compound	symmetry	system	method	remark	result
substitutional Pt on the Ta site in amorphous Ta50Si20N30	-	mean value over the sites sampled	r²SCAN	not checked against measurements; a learned potential made the glass; some hops differ from the host atom's; sites were chosen for an easy hop of the host's atom	E_b(solute–V_Ta), neighbouring pair, positive for attraction 0.18 eV; activation energy of the vacancy hop relative to that of Ta itself (difference in barriers minus vacancy binding) -1.18 eV
Y_Zr in the TiN(001)/m-ZrO2(010)/TiN(001) stack with 5.5 excess O per nm²	-	at interface 1, 2.9 Å from the electrode's outer plane, bonded to 7 O, 9.2×10¹³ per cm²	r²SCAN	one site in one model; only its sign was checked against measurements	change in electron barrier height, ΔΦ_B,n (positive = higher EWF) 0.12 eV
(130) twinning boundary of C54 TiSi2	-	in the a<b<c setting	LAK + Landauer transport	the same calculation in r2SCAN missed its lab check on pure metals' clean boundaries	RA 1.97 fΩ m²; electron reflection coefficient R (mean) 55.4 %; Landauer conductance per unit area 0.2805 ×10¹⁵ S/m²
copper dialuminide(211) slab	I4/mcm	outer planes as cut: Al/Al/Al/Cu at depths of 0.0/0.1/0.4/0.7 Å, axes: 6.0 × 6.0 × 4.9 Å	optB88-vdW//rev-vdW-DF2	not checked against measurements	γ_surf (at mid-range chemical potentials) 1.2 J/m2
w-AlN with 16.7% In on the cation sublattice, ordered as complete columns parallel to c	-	Al40In8N48 supercell, zero stress, monodomain	GGA-PBEsol	not checked against measurements	elastic constant C11 342 GPa; elastic constant C12 131 GPa; elastic constant C13 103 GPa; elastic constant C33 337 GPa; elastic constant C44 96 GPa
niobium(III) nitride	P-6m2	aluminum impurity atoms dissolved, element-rich limits at μ_i = μ_i(pure element) or where a vacancy formation energy reaches zero, other compounds neglected	optB86b-vdW on r2SCAN geometries	not checked against measurements	Q_int (equilibrium, Nb-rich, from the most stable site) 8.09 eV; Q_int (equilibrium, N-rich, from the most stable site) 10.76 eV
reaction C2H5* → C2H4* + H* on Si-terminated ZrSi2(021) (axes c < a < b)	-	-	optB88-vdW//rev-vdW-DF2	not checked against measurements	reaction energy with each species adsorbed separately 0.33 eV
α-quartz silicon(IV) oxide	-	interstitial boron, q = +1	r²SCAN	the vacancy's electrons may be shared out unevenly	Bader charge on a single O atom at 0.6 Å from the defect centre -1.61 e; Bader charge on a single O atom at 1.8 Å from the defect centre -1.60 e; Bader charge on a single Si atom at 2.1 Å from the defect centre 3.23 e; Bader charge on a single O atom at 2.3 Å from the defect centre -1.64 e; Bader charge on a single Si atom at 2.7 Å from the defect centre 2.31 e; Bader charge on a single O atom at 2.9 Å from the defect centre -1.61 e
aluminium nitride	P6_3mc	N-site vacancy at the core of an a-type threading edge dislocation, Burgers vector 1/3⟨11-20⟩, line along [0001], glide plane (1-100), core structure: 4 ring, one defect per 10.0 Å of line	HSE06 on r2SCAN geometries	the same calculation in r2SCAN missed its lab check in Si; may include the metastable core's own relaxation	binding energy to the dislocation in charge state +1 (positive = attractive) 2.35 eV; binding energy to the dislocation in charge state +3 (positive = attractive) 4.14 eV; binding energy to the dislocation in charge state +2 (positive = attractive) 3.66 eV; binding energy to the dislocation in charge state 0 (positive = attractive) 3.47 eV; binding energy to the dislocation in charge state -1 (positive = attractive) 4.83 eV
sodium–silver neutral-atom pair in isolation	-	lowest-lying state found, measured from the free-atom dissociation limit	scalar-relativistic ωB97M-V	not checked against measurements	pair potential V(r) at r = 1.8 Å 1.815 eV; pair potential V(r) at r = 2 Å -0.057 eV; pair potential V(r) at r = 2.2 Å -0.954 eV
amorphous In-Ga-Zn-O (In:Ga:Zn = 1:4:1)	-	Zn atom (neighbours O at 1.90, 1.99, 2.01 and 2.13 Å; H at 1.74 Å; nearest metal Zn at 2.96 Å; 1.74 Å from the defect) at interstitial H (charge 0; as H on metal; nearest metals Zn at 1.7 Å, Zn at 1.8 Å, Ga at 2.9 Å, Ga at 3.0 Å and In at 3.1 Å)	HSE06 on r2SCAN geometries	a learned potential made the glass; the structure isn't a minimum in HSE06; the isotropic part lacks core polarization; this form is never the stable one in HSE06	⁶⁷Zn isotropic hyperfine parameter A_iso -50.5 MHz; smallest-magnitude ⁶⁷Zn A-tensor principal component -35.0 MHz; intermediate-magnitude principal value of the ⁶⁷Zn hyperfine tensor -48.9 MHz; ⁶⁷Zn hyperfine principal value (largest in magnitude) -67.7 MHz
perovskite CaTiO3 with 4 Zr for Ti in 8 formula units	-	one quasi-random cell, stress-free, space group P1, pseudocubic axes a ≤ b ≤ c	PBEsol on r2SCAN+rVV10 geometries	not checked against measurements	site-averaged aa component of the Zr Born effective charge tensor 6.04 e; average Born effective charge of Zr along the b axis 6.13 e; avg. Zr Born effective charge (BEC, cc component) 6.08 e; site-averaged aa component of the O Born effective charge tensor -2.78 e; average Born effective charge of O along the b axis -2.83 e; avg. O Born effective charge (BEC, cc component) -2.82 e
bimolecular gas-phase exchange MoO2Cl2 + Al(CH3)3 → MoO2(CH3)Cl + Al(CH3)2Cl	-	-	transition-state theory with Eckart tunneling on ωB97M-V//ωB97X-D3(BJ)	not checked against measurements; overstated, as the saddle lies below the reactants	log10(k_∞/k_coll) at 100 °C -1.7; log10(k_∞/k_coll) at 200 °C -2.5; log10(k_∞/k_coll) at 300 °C -3.1; log10(k_∞/k_coll) at 400 °C -3.4
surface reaction Al(Me-amd)I(ads) → Al(Me-amd)(ads) + I(ads) on NiAl(110) with mixed Al/Ni termination	-	Me-amd: N,N'-dimethylacetamidinate	optB88-vdW//rev-vdW-DF2	the same calculation in rev-vdW-DF2 missed its lab check; the saddle has no imaginary mode on a rigid slab	reaction barrier measured from the adsorbed reactant 0.23 eV
hydroxylated α-Al2O3(0001), with 15.3 bridging OH per nm²	-	reaction O-H* + SiMe3(NHSiMe3) → O-SiMe3* + SiMe3(NH2) (first ligand exchange), 1.37 nm² cell	r2SCAN+rVV10	this method missed its lab check on barriers	E_a (relative to the adsorbed state) 2.15 eV; energy of the transition state above the separated reactants 1.35 eV; energy barrier of the reverse surface reaction, from adsorbed products 2.32 eV; energetic span δE, max(E_j − E_i) with state j after state i, desorption included 2.15 eV
charge-compensated Al/Sc co-doped polar orthorhombic ZrO2 (Pca2_1) with Al on 3.12% and Sc on 3.12% of cation sites and vacancies on 1.56% of O sites	-	zero stress, single Zr30AlScO63 SQS, lowest-energy unconstrained switching path found, 32 f.u. reversed	r²SCAN	not checked against measurements	activation barrier for ferroelectric switching 28.2 meV per formula unit
germanium (100) surface, initially bare with p(2×2) buckled dimers, with 6.3 × 10¹⁴ Br atoms/cm² adsorbed	-	removal of one surface atom as GeBr(g), 1.28 nm² surface cell	r2SCAN+rVV10	not checked against measurements; an upper bound	removal energy at the easiest site found, with any ligands taken from the surface 4.80 eV
decomposition of surface-bound N2O to surface-bound NO and nitrogen adatom on Co(0001)	-	-	RPBE//rev-vdW-DF2	not checked against measurements	reaction energy with each species adsorbed separately -1.63 eV
gaseous MoO2(OC6H5)Br	-	-	ωB97X-D3(BJ)	-	magnitude of the dipole moment 3.40 D
α-Ga2O3	R-3c	P on Ga's site, neutral, 1e20 defects/cm³	HSE06 (partly with r2SCAN force constants) + T-matrix and Boltzmann transport	the same calculation in r2SCAN missed its lab check	mean defect scattering rate of 1.5 THz phonons 1.7 ns⁻¹; mean defect scattering rate of 2 THz phonons 6.3 ns⁻¹; mean defect scattering rate of 3 THz phonons 68 ns⁻¹; mean defect scattering rate of 4 THz phonons 100 ns⁻¹; mean defect scattering rate of 6 THz phonons 110 ns⁻¹; mean defect scattering rate of 8 THz phonons 140 ns⁻¹
S substituting for Si at the tetragonal WSi2(110)/Ti-terminated TiN(111) coincidence interface	-	solute coverage 1 atom per 0.71 nm², 4:9 coincidence cell, 0.2° rotation, TiN strained 1.2% and 0.4%	r²SCAN	not checked against measurements; an idealized interface, with no sites tried inside the TiN; the conductor would break within itself first	E_FS^seg, bulk WSi2 substitutional site to WSi2 fracture surface (negative if bound) -3.19 eV
low-density a-InGaZnO4 (ρ = 5.53 g/cm³)	-	random atom, defect-free	r2SCAN ΔSCF	not checked against measurements; a learned potential made the glass	mean Zn 2p binding energy of the 13 sites bound to 4 O minus that of all Zn atoms in the defect-free film 0.01 eV; mean Zn 2p binding energy of the 3 sites bound to 5 O minus that of all Zn atoms in the defect-free film -0.02 eV
H-terminated Si(111) (one H per top-layer Si atom)	-	F atom (in ClF, which has no bond to the surface; bonded to Cl) of reacted ClF3 (split into ClF (with no bond to the surface) and 2 × F (on Si)), adsorbate coverage of 0.87 per nm²	HSE06 ΔSCF on r2SCAN+rVV10 geometries	other products may be lower; less sure, as electrons probably drifted into a level that the hole pulls down; a charge-transfer final state, so the main line may lie higher	F 1s BE (vs. E_vac of the adsorbate-free surface, one-point calibration to experiment) 689.84 eV
FSG (SiOF) with 7 at.% F (modeled as Si36F8O68)	-	reaction Si-F + H2O → Si-OH + HF of one molecule with one Si-F bond, one typical 1.58 Å bond, first coordination shell of the target Si: 1 × F at 1.58 Å and 3 × O at 1.60, 1.62, 1.62 Å, leaving F 1-fold coordinated by Si	r2SCAN on r2SCAN+rVV10 geometries	the same calculation in r2SCAN+rVV10 missed its lab check on reaction energies; the glass is a bond-switching model	reaction energy E_rxn (w.r.t. the isolated molecule and bare glass, by-product outgassed, negative if downhill) 0.38 eV